Simulation summary

1. cubic SnTe: HSEsol computed bandgap 0.2 eV; vs expt.: band gap = 0.18 eV (NaCl type, 300 K)
2. hexagonal Mg17La2 (P6_3/mmc): PET-OMAD-S (machine-learned potential) enthalpy of formation 0.0 eV per atom